Computed values

LiSbS2 in Pnma by r2SCAN+D4 → density 3.64 g/cm³, energy above competing phases -15 meV/atom
CmTiTa3C5 in R3m by r2SCAN meta-GGA → density 12.64 g/cm³, energy above competing phases 24 meV/atom, cohesive energy 7.72 eV/atom, states at Fermi level 0.23 per eV per atom
Sr2BiNiO6 in I4/m by r2SCAN meta-GGA → density 6.91 g/cm³, energy above competing phases 120 meV/atom, cohesive energy 4.61 eV/atom
LiHoF4 in Cmmm by r2SCAN+rVV10 → density 5.33 g/cm³; vs measured: LiHoF4 (scheelite, I41/a): density 5.7 g/cm³ (from lattice constants)
HgBrCl in Pnma by r2SCAN+D4 → density 5.76 g/cm³; vs measured: HgBrCl (phase not stated): density 5.72 g/cm³
Li4Y3Mg3Si4 in Immm by DFT (PBE) → density 2.85 g/cm³, energy above competing phases 122 meV/atom, cohesive energy 3.35 eV/atom, states at Fermi level 0.44 per eV per atom
Al2TeO6 in R3 by r2SCAN meta-GGA → density 4.99 g/cm³, energy above competing phases 144 meV/atom, cohesive energy 5.18 eV/atom
NaIn5Se8 in F-43m by r2SCAN+rVV10 → density 5.45 g/cm³, energy above competing phases 28 meV/atom, cohesive energy 3.31 eV/atom